Calculated properties

InSeF (C2/m, No. 12) by rev-vdW-DF2 → E_form -1.42 eV/atom
RhIn2 (Fm-3m, No. 225) by HISS → density of states within about 0.2 eV of the Fermi energy 0.402 states/eV per atom, average band velocity magnitude at E_F 11.21 10⁵ m/s
Pt2GeSn (Pmmn, No. 59) by r²SCAN → volume per atom 18.7 Å³ per atom
(11-20) LiYbPb surface (P-6m2, No. 187), film 4.8 angstroms in thickness by GGA-PBEsol → density of states within about 0.2 eV of the Fermi energy 3.088 states/eV per atom
Zr2MoSi2 (P4/mbm, No. 127) by HSE → maximum zone-centre vibrational frequency of the computational cell 453.3 cm^-1
(001) LiTiSi2O6 pyroxene surface, film 5.0 angstroms in thickness by GGA-PBEsol → IP 5.53 eV
SrCaCuSb (I-4m2, No. 119) by r²SCAN → Voigt–Reuss–Hill shear modulus 21.36 GPa, Young's modulus E in the Hill approximation 54.47 GPa, ΔE_mix vs. Fm-3m Sr2CuSb and Fm-3m Ca2CuSb 14.92 meV/atom, Voigt-Reuss-Hill Poisson ratio ν_VRH 0.275, speed of sound (longitudinal, polycrystalline) 3.847 km s⁻¹, v_t (polycrystal) 2.142 km s⁻¹
Cs2Sb2Al2O7 (P-3m1, No. 164), Ba substituting for Cs (Ba(Cs)), on 1 of 6 sublattice sites by r²SCAN → a 5.711 Å, c 8.588 Å, mean distance between the dopant and its 19 nearest neighbours 3.442 Å, per-atom volume change ΔV/V_0 -4.568 %
ZrTiV2Si8 (P1, No. 1), neutral N interstitial (N(i)), 36 atoms/cell by GGA-PBEsol → density of states within about 0.4 eV of the Fermi energy 0.451 states/eV per atom
TiMoSe4 (Cm, No. 8), two-dimensional crystal, 3L by r²SCAN+D3(BJ) → work function φ 5.83 eV
Ga3AlP2As2 (Fmm2, No. 42), neutral missing Ga atom (v(Ga)) (site 1 of 2), 32 atoms/cell by HSE → calculated largest eigenvalue gap in the neighborhood of the Fermi level 1.443 eV, calculated HOMO-LUMO gap 0.000 eV
PtTe2 (P-3m1), Ti substituting for Pt, 11.1% Ti by r²SCAN → density of states within about 0.4 eV of the Fermi energy 0.356 states/eV per atom
beta-molybdenum diboride, Se substituting for B (Se(B)) (site 1 of 2), on 1 of 16 sublattice sites by r²SCAN → density of states within about 0.4 eV of the Fermi energy 0.252 states/eV per atom
V9W (P21/m), (010) surface, 6.3 Å film by SOGGA → density of states within about 0.2 eV of the Fermi energy 1.533 states/eV per atom
BaCrS3 (P63/mmc), (10-10) surface, 17.1 Å film by r²SCAN → work function φ 4.32 eV
TiWCN (P3, No. 143), Nb substituting for Ti (Nb(Ti)) (site 3 of 3), on 1 of 9 sublattice sites by r²SCAN → substitution energy 0.19 eV
InGa5AlAs7 (R3m, No. 160), neutral missing Ga atom (v(Ga)) (site 2 of 5), 42-site supercell, all Δμ = 0 relative to the elemental phases by GGA-PBEsol (remark: doubtful) → defect formation energy 3.25 eV
YIrZn (Cmcm, No. 63), neutral Y-on-Zn antisite (Y(Zn)), 36 atoms/cell by GGA-PBEsol → density of states within about 0.4 eV of the Fermi energy 0.487 states/eV per atom
(110) Fe5CoNi4 surface (P4/m, No. 83), film 7.9 angstroms in thickness by GGA-PBEsol → E_surf 2.95 J/m^2
Ga8P5As3 (R3m, No. 160), neutral As-on-Ga antisite (As(Ga)) (site 2 of 8), 48 atoms/cell by BEEF-vdW → calculated largest eigenvalue gap in the neighborhood of the Fermi level 0.401 eV, calculated HOMO-LUMO gap 0.401 eV
BSi2P (I-42d), (110) surface, 8.8 Å film by GGA-PBEsol → calculated electronic band gap 0.00 eV
Sc2In2GaN5 (C2/m, No. 12) by BLYP → calculated electronic band gap 1.41 eV
(311) fluorite calcium fluoride surface, film 6.5 angstroms in thickness by r²SCAN → E_surf 1.02 J/m^2 [observed: CaF2 (Fm-3m): surface energy 0.45 J/m² (298 K)]
Li2TeI6 (R-3, No. 148), two-dimensional crystal, 1-layer by rVV10 → electron affinity (EA) 4.53 eV